Calculated properties

C (Fd-3m), Co on C's site, net spin 2 μB at charge -1 and 3 μB at charge -2 by HISS (remark: such values missed their lab check) → 0 K emission peak width (FWHM) for capture of a CBM electron by the -1 charge state 0.29 eV, emission FWHM at 0 K for hole capture in charge state -2 0.27 eV
β-Ga₂O₃, V_Ga–F_O pair, Ga site: 4-fold O coordination, mean distance 1.84 Å, O site: 3-fold Ga coordination, mean distance 1.91 Å, net moment 3 μB (q = +1) and 2 μB (q = 0), metastable geometry for q = 0 by HISS (remark: the spin is unsure; such values missed their lab check) → 0 K emission peak width (FWHM) for capture of a CBM electron by the +1 charge state 0.62 eV
Si, Feᵢ–Al_Si pair, net magnetization 4 μB (q = +1), 3 μB (q = 0) by DD-r2SCAN (remark: such values missed their lab check) → 0 K emission peak width (FWHM) for capture of a CBM electron by the +1 charge state 0.10 eV
corundum (Al₂O₃), Hᵢ–Si_Al pair, overall spin moment 1 μB when the defect charge is -1, 0 μB when it is -2, metastable arrangement when it is -2 by DD-r2SCAN (remark: such values missed their lab check) → emission FWHM at 0 K for hole capture in charge state -2 0.85 eV